Calculated properties

1. cubic platinum monogermanide (space group #198): DFT-LDA density of states within about 0.2 eV of the Fermi level 0.307 states/eV per atom
2. tetragonal gold dioxide (space group #136): WC density of states within about 0.2 eV of the Fermi level 0.337 states/eV per atom
3. MoNb2ReS8, two-dimensional structure: revPBE density of states within about 0.2 eV of the Fermi level 0.310 states/eV per atom
4. hcp scandium (space group #194), under an applied pressure of 3 GPa: GGA-PBEsol density of states within about 0.2 eV of the Fermi level 1.817 states/eV per atom, mean Fermi velocity 2.602 10⁵ m/s
5. monoclinic NiPtSi4Ti2 (space group #6): GGA-PBE density of states within about 0.2 eV of the Fermi level 0.604 states/eV per atom
6. tetragonal Ba2HfO6Ta (space group #123): r2SCAN meta-GGA (remark: doubtful: the k-mesh, or the interpolation on it, may be too coarse) density of states within about 0.2 eV of the Fermi level 0.205 states/eV per atom
7. tetragonal CeSbSi2Ti2 (space group #99): GGA-PBE (remark: doubtful) density of states within about 0.2 eV of the Fermi level 1.827 states/eV per atom
8. tetragonal HfMnO6Sr2 (space group #123): GGA-PBE (remark: not the ground state; doubtful) density of states within about 0.2 eV of the Fermi level 0.146 states/eV per atom, spin polarisation near the Fermi level 80.67 %
9. SnS2 (space group P63/mmc): optB88-vdW (remark: doubtful) density of states within about 0.2 eV of the Fermi level 0.173 states/eV per atom
10. orthorhombic AlO6Si2 (space group #21): SCAN density of states within about 0.2 eV of the Fermi level 0.683 states/eV per atom
11. CuInO2 (space group P4mm): DFT-LDA density of states within about 0.2 eV of the Fermi level 0.380 states/eV per atom
12. Ti2Au3In3 (space group Amm2): GGA-PBEsol density of states within about 0.2 eV of the Fermi level 0.653 states/eV per atom
13. tetragonal HfN5Nb2Ta2 (space group #107), (001) in-plane biaxial strain of +0.8%: GGA-PBEsol (remark: doubtful) density of states within about 0.2 eV of the Fermi level 0.374 states/eV per atom, energy relative to the unstrained cell 3.394 meV/atom
14. tetragonal Cu2HfSc (space group #123): GGA-PBEsol density of states within about 0.2 eV of the Fermi level 1.121 states/eV per atom
15. trigonal Ge2Te5Ti2 (space group #164), +3% [11-20] uniaxial strain, lateral dimensions fixed: rev-vdW-DF2 density of states within about 0.2 eV of the Fermi level 0.769 states/eV per atom, energy relative to the unstrained cell 5.544 meV/atom, uniaxial stress, positive in tension 2.216 GPa
16. CoNi2Pd (space group P3m1): DFT-LDA density of states within about 0.2 eV of the Fermi level 1.392 states/eV per atom, mean Fermi velocity 2.458 10⁵ m/s, spin polarisation near the Fermi level -74.81 %, largest spin moment on one atom 1.858 μB